compound  space group  method  formation energy from the elements [eV/atom]  lab value
YMnAlO5  Pbam  r²SCAN+U  -3.08  -
Mn5Si3  I4/mcm  r2SCAN  -0.32  Mn5Si3 (P63/mcm): formation enthalpy = -231 kJ/mol, or -0.299 eV/atom (298 K)